Compound  Space group  Case  Functional  Remark  Result
Bi₅SbS₃Te₆  Cm, No. 8  -  rVV10  -  mh* (harmonic average over directions) 0.292 m₀
NbMoSn₄  I4/mcm, No. 140  Bi_Sn, substituted fraction x = 1/16  rev-vdW-DF2  doubtful: it includes the strain energy of another functional's geometry  energy of substitution 0.32 eV
MnNiSeS₃  Cm, No. 8  -  GAM  doubtful: it includes the strain energy of another functional's geometry  enthalpy of mixing ΔH_mix from the C2/m end members MnNiS₄ and MnNiSe₄ 3.271 meV/atom
MgY₃Sc₃Se₈  R3̄m, No. 166  Sc_Se⁰ (5-fold site), 30-atom supercell, referenced to the pure elements  PET-OMat-S (machine-learned potential)  -  formation enthalpy 3.54 eV